* KTl₃Cr₂V₂Cl₁₀F₂ (P1, no. 1), (310) slab: r2SCAN (remark: perhaps lowered by a distortion) surface energy 0.3 J/m²
* potassium scandium oxide (KSc₃O₅) (P2₁/m, no. 11), (001) slab: r2SCAN+rVV10 surface energy 1.0 J/m²
* Ru-Pt-Sn compound RuPtSn₂ (P3̄m1, no. 164), (101̄1) slab: r2SCAN surface energy 1.1 J/m²
* Ta-Co-Pt-Zn compound TaCoPtZn (F4̄3m, no. 216), (111) slab: r2SCAN surface energy 2.4 J/m²
* hafnium niobium carbide (Hf₂NbC₂) (C2/c, no. 15), (101̄) slab: r2SCAN surface energy 2.0 J/m²
* Ag₃MgAu₆Al₂O₆ (Cm, no. 8), (131) slab: r2SCAN surface energy 0.9 J/m²
* thallium vanadium sulfide (TlV₃S₆) (Cm, no. 8), (001) slab, a different cut: r2SCAN surface energy 0.2 J/m²
* CaCdBe(SeO₄)F₄ (I4̄m2, no. 119), (100) slab: r2SCAN surface energy 0.3 J/m²
* titanium manganese silicide (TiMnSi₂) (Pbam, no. 55), (010) slab: r2SCAN surface energy 2.1 J/m²
* tantalum niobium oxide (TaNb₂O₃) (P4/mmm, no. 123), (100) slab: r2SCAN surface energy 1.7 J/m²
* Sc5AsS6 (P1), (-111) surface: r2SCAN surface energy 0.7 J/m²
* Zr₃Ta₂Si₃C (P6₃/mcm, no. 193), (213̄0) slab: r2SCAN surface energy 2.4 J/m²
* Y-Th-Cu-Be compound YThCu₆Be₄ (P6/mmm, no. 191), (202̄3) slab: r2SCAN surface energy 1.7 J/m²
* barium lanthanum selenide (BaLaSe₂) (R3̄m, no. 166), (101̄7) slab: r2SCAN surface energy 0.6 J/m²
* niobium cobalt silicide (NbCoSi) (F4̄3m, no. 216), (331) slab, NM calculation: r2SCAN (remark: may be polar) surface energy 2.9 J/m²
* AlNbReO6 (Cmmm), (100) surface: r2SCAN surface energy 1.2 J/m²
* Zn₂GaPN₄ (Pm, no. 6), (101̄) slab: r2SCAN surface energy 1.6 J/m²
* lithium calcium magnesium fluoride (LiCa₇Mg₁₆F₄₈) (P1, no. 1), (101̄) slab: r2SCAN (remark: may be polar) surface energy 0.6 J/m²
* Tl2Mg12Cd4InAlSe18 (Pm), (001) surface: r2SCAN (remark: may be polar) surface energy 0.9 J/m²
* vanadium boride (V₅B₆) (I4₁/amd, no. 141), (118) slab: r2SCAN surface energy 3.4 J/m²
* Cs6TlPb5Br18 (P-1), (-212) surface: r2SCAN+rVV10 (remark: perhaps lowered by a distortion) surface energy 0.2 J/m²
* β-CsBiS₂, (110) slab: r2SCAN surface energy 0.2 J/m²
* lithium thallium selenide (LiTlSe₂) (I4̄2d, no. 122), (102) slab: r2SCAN surface energy 0.4 J/m²
* Cs₂BaSiO₄ (P2₁/c, no. 14), (100) slab: r2SCAN surface energy 0.4 J/m²